Computed values

With r2SCAN, we obtain for ordered KTa0.5Nb0.5O3 (space group No. 123) (remark: without LO-TO splitting) a highest Γ-point phonon frequency of 827 1/cm. With PBEsol, we obtain for AlGa2NP2 (space group No. 156) (biaxial ε_∥ = -1.5%, (11-20) plane) a strain energy of 4.894 meV/atom and an average in-plane normal stress (+ tensile, − compressive) of -3.105 GPa. Calculations on GeO6Si2 (space group No. 5) (biaxial ε_∥ = -2%, (001) plane) with vdW-DF2 yield a conduction-band effective mass of 0.57 m_e. With PBE+U, we obtain for Cd3O7V2 (space group No. 36) an a of 19.43 angstrom, a cell parameter along the b axis of 5.413 angstrom and a lattice parameter c of 5.430 angstrom. Calculations on CSi2Te8Zr (space group No. 156) with PBE+D3(BJ) yield an E_form of 0.69 eV atom⁻¹. Calculations on ZrSi3C2Ge2 (space group Cmm2) (at 5 GPa) with r2SCAN yield a volume of 15.2 Å3/atom. With rev-vdW-DF2, we obtain for PbS3Sn (space group No. 160) ((0001)-plane biaxial strain: +2.4%, cell clamped out of plane) a mean nearest-neighbour distance of 2.684 angstrom, a min. Sn–1NN distance of 2.653 angstrom and a distance from Sn to its farthest first-shell neighbor of 2.705 angstrom. With PBEsol, we obtain for As2CrKO7 (space group No. 5) (biaxial ε_∥ = -3%, (001) plane) (remark: doubtful: the cells may differ in a second way, such as a distortion that only some of them made, so their differences needn't come from the stated change) a volume of 17.5 Å3/atom. When ScAlO3 (Pnma) is measured, the transverse speed of sound is 4.86 km/s (polycrystal, bulk density 4.15 g/cm3). When ScAlO3 (perovskite, Pnma) is measured, the shear modulus is 140 GPa (isotropic aggregate) and the longitudinal speed of sound is 10.08 km/s (isotropic aggregate value). Calculations on scandium aluminate (space group No. 127) with rigid-ion Morse (force field) yield a Hill-averaged shear modulus G_H of 114.6 GPa, a Young's modulus (Voigt–Reuss–Hill average) of 286.1 GPa, an E − E(R-3c) of 93.11 meV/atom, an isotropic Poisson ratio (VRH) of 0.248, a longitudinal wave speed c_L in a polycrystal of 9.200 km s⁻¹ and a shear sound speed (polycrystalline) of 5.326 km s⁻¹. Calculations on Co3Fe5Ni2 (space group No. 65) with PBEsol yield an E_form of 0.02 eV atom⁻¹. With PBE, we obtain for Pd2Si (space group Fm-3m) a bulk modulus of 159 GPa. With PBEsol, we obtain for YCoAgB2 (space group I-4m2) a calculated bandgap of 0.00 eV.